Simulation summary

Task: estimate the LDA result for a Te-on-Bi substitution (site 2 of 2) in La6As2SbBi3 (P-1, #2) (1-in-9 replacement).
Answer: density of states within about 0.4 eV of the Fermi level 0.199 states/eV per atom

Task: estimate the PBEsol result for a Ta-on-Ca substitution in infinite-layer CuCaO2 (1-in-8 replacement).
Answer: density of states within about 0.4 eV of the Fermi level 0.201 states/eV per atom

Q: What does r2SCAN give for a Cr-on-W substitution in WP2 (Cmc21, #36) (1-in-12 replacement)?
A: The density of states within about 0.4 eV of the Fermi level is 0.177 states/eV per atom.

Task: estimate the LDA result for ZnIrBa2N (P4/mmm, #123).
Answer: density of states within about 0.4 eV of the Fermi level 0.515 states/eV per atom

Task: estimate the r2SCAN+SOC result for CuYSi (P63/mmc, #194).
Answer: density of states within about 0.4 eV of the Fermi level 0.417 states/eV per atom

Q: What does OFR2 give for Ga2Al4N5As (Cm)?
A: The density of states within about 0.4 eV of the Fermi level is 0.037 states/eV per atom.

Task: estimate the PBEsol result for a P-on-Sb substitution in Sc2SbBi (P63/mmc, #194) (doped with 25% phosphorus).
Answer: density of states within about 0.4 eV of the Fermi level 0.339 states/eV per atom

Q: What does r2SCAN give for a neutral Al-site vacancy in Al2Fe3Ti (P4/mmm, #123) (24 atoms/cell)?
A: The density of states within about 0.4 eV of the Fermi level is 0.594 states/eV per atom, the spin polarisation near the Fermi level is -42.00 %, the net spin moment of the cell is 12.35 μB and the largest spin moment on one atom is 2.394 μB.

Task: estimate the PBEsol result for Be substituting for Si in CrB-type ScSi (Cmcm) (3.12% Be).
Answer: density of states within about 0.4 eV of the Fermi level 0.540 states/eV per atom

Task: estimate the PBEsol result for a K-on-Sr substitution in Sn3NiSr (I4mm, #107) (1-in-5 replacement).
Answer: density of states within about 0.4 eV of the Fermi level 0.368 states/eV per atom

Task: estimate the HSE06 result for a neutral Ga interstitial in Mg6InGa5 (C2/m) (24-atom cell).
Answer: density of states within about 0.4 eV of the Fermi level 0.312 states/eV per atom

Q: What does r2SCAN give for skutterudite Fe4EuSb12 (remark: not the ground state)?
A: The density of states within about 0.4 eV of the Fermi level is 0.782 states/eV per atom, the spin polarisation near the Fermi level is 2.62 % and the largest spin moment on one atom is 6.821 μB.

Task: estimate the TM result for a Cl-on-F substitution in ReO3-type TiF3 (1-in-24 replacement).
Answer: density of states within about 0.4 eV of the Fermi level 0.459 states/eV per atom, spin polarisation near the Fermi level 96.90 %, net spin moment of the cell 8 μB and largest spin moment on one atom 1.021 μB

Task: estimate the LDA result for a neutral Ir-site vacancy in Co4IrTa (F-43m, #216) (24 atoms/cell).
Answer: density of states within about 0.4 eV of the Fermi level 1.541 states/eV per atom, spin polarisation near the Fermi level -40.75 %, net spin moment of the cell 17.03 μB and largest spin moment on one atom 1.089 μB

Q: What does HSE06 give for Zn3Au2Cu16Pt3 (P1, #1) (two dopants in close proximity)?
A: The density of states within about 0.4 eV of the Fermi level is 0.258 states/eV per atom.

Q: What does PBEsol give for a Sn-on-In substitution (site 1 of 2) in In2Cu2Ni2TiHf (P-4m2, #115) (1-in-8 replacement)?
A: The density of states within about 0.4 eV of the Fermi level is 0.436 states/eV per atom.

Q: What does HSE12s give for neutral Ta on the Ir site in IrNbTa2 (P42/mmc, #131) (32 atoms/cell)?
A: The density of states within about 0.4 eV of the Fermi level is 0.461 states/eV per atom.

Q: What does LDA give for L12-ordered CuAu3?
A: The density of states within about 0.4 eV of the Fermi level is 0.297 states/eV per atom.

Q: What does HSE12s give for a Cd-on-Zn substitution (site 1 of 3) in Zn5Pd4Rh (P4/mmm, #123) (1-in-20 replacement)?
A: The density of states within about 0.4 eV of the Fermi level is 0.206 states/eV per atom.

Task: estimate the r2SCAN result for BiIn7Au4 (P-43m, #215).
Answer: density of states within about 0.4 eV of the Fermi level 0.328 states/eV per atom

Q: What does r2SCAN+SOC give for Ag2AsS3 (Cm, #8)?
A: The density of states within about 0.4 eV of the Fermi level is 0.348 states/eV per atom.

Q: What does r2SCAN+D3(BJ) give for a Ge-on-Sn substitution in Sn2TaHfS8 (C2/m, #12) (1-in-4 replacement)?
A: The density of states within about 0.4 eV of the Fermi level is 0.223 states/eV per atom.

Task: estimate the r2SCAN+SOC result for Ge substituting for In in Y6RuIn2 (P31m) (1 in 6).
Answer: density of states within about 0.4 eV of the Fermi level 0.970 states/eV per atom

Task: estimate the LDA result for TeSe (P212121, #19) (remark: doubtful).
Answer: density of states within about 0.4 eV of the Fermi level 0.410 states/eV per atom